DFT results

At the r²SCAN level, hydrogen interstitial (H_i) in low-density amorphous InGaZnO<sub>4</sub>, density 4.75 g/cc (averaged over sites) (remark: a learned potential made the glass; not checked against measurements) shows a lowest single-hop barrier (charge +1, the proton moves to another O) of 0.74 eV.
According to HSE06, hydrogen-occupied oxygen vacancy (one H) in a-In-Ga-Zn-O, metal atomic ratio In:Ga:Zn = 1:1:4 (mean over 3 sites with 1×Ga + 2×Zn around each) (remark: a learned potential made the glass; not checked against measurements; in r2SCAN it would probably ionise first at some sites) has a lowest single-hop barrier (charge +1, from H on metal to a hydroxyl) of 1.28 eV.
At the HSE06 level, interstitial hydrogen in amorphous indium gallium oxide (In:Ga = 1:2) (mean over 9 sites with 1×In + 1×Ga around each) (remark: a learned potential made the glass; not checked against measurements; in r2SCAN it would probably ionise first at some sites) shows a lowest single-hop barrier (charge -1, H moves among the metals) of 0.92 eV.
According to HISS, oxygen vacancy in 10:1:1 amorphous In-Ga-Zn oxide (In:Ga:Zn cation ratio) (averaged over sites) (remark: a learned potential made the glass; not checked against measurements) has a lowest single-hop barrier (charge +2, the vacancy moves) of 0.58 eV.